Calculated properties

When the (110) surface of tetragonal LaC2 (space group I4/mmm) (11.2 Å film) is calculated with r2SCAN meta-GGA, the surface energy σ is 0.7 J m-2.

When the (001) surface of ZrS (space group P4/nmm) (21.4 Å film) is calculated with PET-OMAD-S (machine-learned potential), the surface energy σ is 0.3 J m-2.

We ran AM05 on the (100) surface of LiBeAs (space group P4/nmm) (11.3 Å film) (remark: doubtful: it includes the strain energy of another functional's geometry) and found that its surface energy σ is 0.8 J m-2.

When the (11-20) surface of ferroelectric LiNbO3 (space group R3c) (10.3 Å film) is calculated with DFT (PBEsol), the surface energy σ is 1.1 J m-2.

We ran WC on the (010) surface of Ga3AsN2 (space group Cmc21) (8.9 Å film) (remark: doubtful: it includes the strain energy of another functional's geometry) and found that its surface energy σ is 1.2 J m-2.

When the t-lanthanum niobate(0 0 1) surface (5.7 Å slab) is calculated with PET-OMAD-S (machine-learned potential), the surface energy σ is 0.3 J m-2.

We ran DFT-LDA on the CoAl$_2$(11$\bar{2}$0) surface (space group P$\bar{3}$m1, no. 164) (6.9 Å slab) (remark: doubtful: it includes the strain energy of another functional's geometry) and found that its surface energy σ is 1.8 J m-2.

We ran AM05 on the Ni$_2$InSb(1 0 0) surface (space group Pmn2$_1$, no. 31) (3.8 Å slab) (remark: doubtful: it includes the strain energy of another functional's geometry) and found that its surface energy σ is 1.2 J m-2.